C3 Hf4 N3 Zr2 (space group No. 8) ((010) biaxial strain, ε = +1.2%) was studied in PBE, where its lattice constant a equals 17.18 Å, its length of lattice vector b equals 3.250 Å, its unit cell dimension c equals 5.732 Å, its density equals 10.73 g cm⁻³, its mean NN distance equals 2.289 Å and its shortest center-to-vertex distance in the Zr coordination polyhedron equals 2.296 Å.
ZrVTe8 (space group P422) (+1% uniaxial strain along [110]) was studied in PBEsol, where its lattice constant a equals 6.460 Å, its unit cell dimension c equals 6.869 Å, its density equals 6.737 g cm⁻³, its mean NN distance equals 2.828 Å, its shortest center-to-vertex distance in the Te coordination polyhedron equals 2.816 Å and its d<sub>max</sub> from Te to its first coordination shell equals 2.937 Å.
Within PBEsol, Ti2Ni2AlSb (space group R3m) is found to have a lattice constant a of 4.067 Å, a unit cell dimension c of 20.05 Å, a density of 6.277 g cm⁻³, a mean NN distance of 2.437 Å, a shortest center-to-vertex distance in the Ti coordination polyhedron of 2.359 Å and a d<sub>max</sub> from Ti to its first coordination shell of 2.950 Å.
Within PBEsol, KBiHf2O6 (space group Pmm2) (+3% uniaxial strain along [100]) is found to have a lattice constant a of 4.190 Å, a length of lattice vector b of 8.203 Å, a unit cell dimension c of 4.113 Å, a density of 8.235 g cm⁻³, a mean NN distance of 2.146 Å and a shortest center-to-vertex distance in the O coordination polyhedron of 1.988 Å.